Computed values

At the DFT-HSE06 level, magnesium on the aluminum site in sapphire (alumina) (charge 0, spin 1/2, about C1 symmetry, nucleus: Al with 6 O at 1.83 to 1.98 Å, 1.87 Å from the atom with the most spin) (remark: the isotropic part lacks core polarization) shows an isotropic component of the aluminum-27 hyperfine interaction of -24.4 MHz and a ²⁷Al dipolar hyperfine coupling b (A∥ = a_iso + 2b) of 0.94 MHz.
At the DD-PBE0 on HSE06 geometries level, arsenic on the nitrogen site in wurtzite aluminum nitride (charge +3, spin 1/2, about C1 symmetry, nucleus: Al with 3 N at 1.83 to 1.87 Å and 1 As at 2.28 Å, 2.28 Å from the atom with the most spin) (remark: the isotropic part lacks core polarization) shows an isotropic component of the aluminum-27 hyperfine interaction of -14.0 MHz and a ²⁷Al dipolar hyperfine coupling b (A∥ = a_iso + 2b) of 0.14 MHz.